Computed values

| Compound | Space group | Case | Functional | Calculated band-gap energy [eV] |
|---|---|---|---|---|
| MgIn₂SiN₄ | I-42m | - | HSEsol | 2.4 |
| Ta4GaB | P4/mcc | (110) surface, 8.5 Å film | HSE12 | 0.0 |